Computed values

[HSE06 ΔSCF on r²SCAN+rVV10 geometries] hydroxylated α-cristobalite SiO₂(101) (single silanols, 4.9 OH/nm²), C atom (in C12H15HfO; bonded to 3 C and Hf; one of 2 alike) of the adsorbed product of the step O-Hf(MeCp)2(OMe)* + H2O → O-Hf(MeCp)2(OH)* + MeOH (earlier: Hf(MeCp)2Me(OMe) binds at O-H and loses Me as CH4), adsorbate coverage of 0.61 per nm² (remark: its lab check passed, but had no case like this; the product may have lower forms): C 1s core-electron binding energy (CEBE) from the adsorbate-free substrate's vacuum level on a scale anchored to one measured line = 290.61 eV
[LAK on r²SCAN geometries] melt-quenched amorphous InGaZnO₄ (quench rate 270 K/ps), O atom (bonded to 2 In and 1 Ga; 3.24 Å from the defect) at an O vacancy (charge +2; the missing O was bonded to 1 In and 2 Ga; nearest metals Ga at 1.6 Å, Ga at 2.1 Å, In at 2.3 Å, In at 3.3 Å and Zn at 3.6 Å) (remark: such values missed their lab check; a learned potential made the glass; includes a lasting rearrangement of the glass): ¹⁷O quadrupole coupling constant (C_Q) = 5.18 MHz